Computed values

| Compound | Space group | Functional | Result |
|---|---|---|---|
| MgZnO2 | Pna21 | r2SCAN+rVV10 | shear modulus 45 GPa; Young's modulus 121 GPa |
| CoCrB8 | P2/m, #10 | DFT (r2SCAN) | magnetic moment 0.0 μB/atom |
| TiGaTeSeSCl (0001) | P-3m1, #164 | r2SCAN+D4 | surface energy 0.1 J/m2 |
| Y4O9 | P2/m, #10 | r2SCAN+rVV10 | formation energy -3.0 eV/atom |